According to r²SCAN+U, TiO (P-6m2) has a 3d-projected electron count per Ti site in the occupied bands of 2.6, a titanium 3d band centre (filled states only, Fermi level at zero) of -3.09 eV, a 2p-projected electron count per O site in the occupied bands of 5.0 and an oxygen 2p band centre (filled states only, Fermi level at zero) of -7.31 eV.
At the r²SCAN level, HfRhIn (Cmcm) shows a 5d-projected electron count per Hf site in the occupied bands of 2.9, a hafnium 5d band centre (filled states only, Fermi level at zero) of -2.48 eV, a 4d-projected electron count per Rh site in the occupied bands of 8.3, a rhodium 4d band centre (filled states only, Fermi level at zero) of -2.80 eV, a 5s-projected electron count per In site in the occupied bands of 1.0 and an indium 5s band centre (filled states only, Fermi level at zero) of -6.79 eV.